At the r2SCAN level, the Fe-Al compound FeAl₆ (Cmcm) shows a reflectance (λ = 450 nm) of 64 %, a reflectance (λ = 550 nm) of 61 %, a reflectance (λ = 633 nm) of 63 % and a reflectance (λ = 650 nm) of 63 %.

According to r2SCAN, the magnesium rhodium antimonide Mg₂Rh₃Sb (P3̄m1) has a reflectance (λ = 450 nm) of 47 %, a reflectance (λ = 550 nm) of 50 %, a reflectance (λ = 633 nm) of 50 % and a reflectance (λ = 650 nm) of 50 %.

At the r2SCAN level, UNi5 (F-43m) shows a reflectance (λ = 450 nm) of 58 %, a reflectance (λ = 550 nm) of 63 %, a reflectance (λ = 633 nm) of 61 % and a reflectance (λ = 650 nm) of 60 %.

At the r2SCAN level, the iridium vanadium silicide Ir₂VSi (P4/mmm) shows a reflectance (λ = 450 nm) of 50 %, a reflectance (λ = 550 nm) of 54 %, a reflectance (λ = 633 nm) of 50 % and a reflectance (λ = 650 nm) of 49 %.

According to r2SCAN, La3ZnGa2 (P-3m1) has a reflectance (λ = 450 nm) of 60 %, a reflectance (λ = 550 nm) of 63 %, a reflectance (λ = 633 nm) of 59 % and a reflectance (λ = 650 nm) of 59 %.

According to r2SCAN, Mg3Pt2Ga (Ibam) has a reflectance (λ = 450 nm) of 66 %, a reflectance (λ = 550 nm) of 70 %, a reflectance (λ = 633 nm) of 71 % and a reflectance (λ = 650 nm) of 72 %.

According to r2SCAN, the Mg-Rh-Ir-In compound Mg₃Rh₂IrIn₃ (P6̄2m) has a reflectance (λ = 450 nm) of 42 %, a reflectance (λ = 550 nm) of 51 %, a reflectance (λ = 633 nm) of 48 % and a reflectance (λ = 650 nm) of 48 %.

At the r2SCAN level, the Sc-Ag-Zn compound Sc₂AgZn₁₆ (R3m) shows a reflectance (λ = 450 nm) of 61 %, a reflectance (λ = 550 nm) of 56 %, a reflectance (λ = 633 nm) of 55 % and a reflectance (λ = 650 nm) of 55 %.